Calculated properties

RPBE//rev-vdW-DF2 predicts that the reaction SiH3SiH2* → SiH3* + SiH2* on Si-terminated IrSi(011) (axes b < a < c) precovered with 10.2 F per nm² (in-plane cell area 1.57 nm²) (remark: the surface itself rearranges; the layer rearranges into a lower form than its reference; an adsorbed state may be short-lived; the layer has a lower arrangement that the search missed; counts from the reactant's rearranged layer; the top may be too high, as its layer is in a higher form than the reactant's; the search may have missed a lower arrangement of the layer; may include a further rebuilding of the surface; the barrier may be far too high, as the top wasn't joined to the reactant; no saddle, as the path falls straight to the products) has a proposed-path barrier height above the adsorbed initial state of 1.99 eV.
binary-encounter-Bethe (BEB) theory on G0W0 levels//ωB97X-D3(BJ) predicts that gaseous HfFCl (name: chlorofluorohafnium) (remark: not checked against measurements) has a total electron impact ionisation cross-section at 8 eV of 0.0663 Å², a total electron impact ionisation cross-section at 10 eV of 0.725 Å², a total electron impact ionisation cross-section at 12 eV of 1.31 Å², a total electron impact ionisation cross-section at 15 eV of 2.59 Å², a total electron impact ionisation cross-section at 20 eV of 4.77 Å² and a total electron impact ionisation cross-section at 30 eV of 7.38 Å².
HSE predicts that Cr at an interstitial site in B1 lead sulphide (remark: a lower state may be missing; a further charge may be stable; this method missed its lab check) has a highest thermodynamically stable charge state of 2 e and a lowest stable charge state of 0.00 e.
r2SCAN with semicore states predicts that a Ga atom (bonded to 5 O at 1.88 to 2.11 Å) in amorphous 2:1:3 indium-gallium-zinc oxide (defect-free, melt-quenched sample 3) (remark: such values missed their lab check; a learned potential made the glass) has a C_Q(⁷¹Ga) of -5.7 MHz.